| Compound | Symmetry | Functional | Result |
|---|---|---|---|
| monoclinic Mg2NiSe2O6Cl2 | C2/m | r2SCAN+U | EFG tensor eigenvalue Vzz for Mg 1.55 ×10²¹ V/m²; EFG asymmetry (Mg) 0.57; Mg quadrupolar coupling constant CQ (absolute value) 7.46 MHz; highest Mg NQR frequency 2.12 MHz; EFG tensor eigenvalue Vzz for Ni 12.3 ×10²¹ V/m²; EFG asymmetry (Ni) 0.26 |
| NaNb2PS10 | C2/c | r2SCAN+rVV10 | ⟨V_Bader⟩(Na) 10.1 Å^3; ⟨V_Bader⟩(Nb) 12.2 Å^3; ⟨V_Bader⟩(P) 9.8 Å^3; ⟨V_Bader⟩(S) 26.7 Å^3 |
| tetragonal ZnFe9Si2 | I4/mmm | r2SCAN | EFG tensor eigenvalue Vzz for Zn 0.48 ×10²¹ V/m²; EFG asymmetry (Zn) 0.00; Zn quadrupolar coupling constant CQ (absolute value) 1.41 MHz; highest Zn NQR frequency 0.422 MHz; EFG tensor eigenvalue Vzz for Si 0.02 ×10²¹ V/m² |
| rhombohedral EuNaS2 | R-3m | HSE06 | calculated E_gap 1.02 eV |
| Y4SnSeS2 | P2/m | r2SCAN | real relative permittivity (n² − k²) at 633 nm 2.3; imaginary part of the dielectric function at 633 nm 8.5 |
| rhombohedral Sc2FeBiO6 | R3 | r2SCAN+U | Néel transition temperature 8.9 K; magnetic ordering temperature in the mean-field approximation 12 K; Weiss constant θ -5.6 K; magnon bandwidth W 1.6 meV; maximum magnon propagation speed 0.79 km/s; minimum magnon velocity v_min 0.61 km/s |
| Ni15Cu4Zn | P4/mmm | r2SCAN | plasma energy ħω_p 5.30 eV; Fermi velocity vF (rms) 3.82 ×10⁵ m/s; ρ0λ product 8.18 ×10⁻¹⁶ Ω m²; plasma frequency along the direction where it is lowest 5.11 eV; ħω_p (max) 5.39 eV; best-axis ρλ 7.83 ×10⁻¹⁶ Ω m² |
| cubic Ru3Mg2La5 | I2_13 | r2SCAN | EFG tensor eigenvalue Vzz for Mg 2.05 ×10²¹ V/m²; EFG asymmetry (Mg) 0.00; Mg quadrupolar coupling constant CQ (absolute value) 9.87 MHz; highest Mg NQR frequency 2.96 MHz; EFG tensor eigenvalue Vzz for Ru -14.1 ×10²¹ V/m²; EFG asymmetry (Ru) 0.51 |
| Al2TeS2 | I41md | r2SCAN+rVV10 | hole eff. mass (ab plane) 1.8 m_e; m*h,∥c 9.3 m_e |
| V4OF11 | P1 | r2SCAN+U | 3d-projected electron count per V site in the occupied bands 2.9; V 3d-band center vs. VBM (occupied states) -3.07 eV; 2p-projected electron count per O site in the occupied bands 4.6; O 2p-band center vs. VBM (occupied states) -4.22 eV; 2p-projected electron count per F site in the occupied bands 5.6; F 2p-band center vs. VBM (occupied states) -5.23 eV |
| NaScSn2Cl8 | P2/m | r2SCAN+rVV10 | atomic volume 27.2 Å^3/atom |
| hexagonal PtCo4V | P6/mmm | r2SCAN | V 3d partial density of states at the Fermi level per eV per V atom 0.63; Co 3d partial density of states at the Fermi level per eV per Co atom 0.79; Pt 5d partial density of states at the Fermi level per eV per Pt atom 0.27 |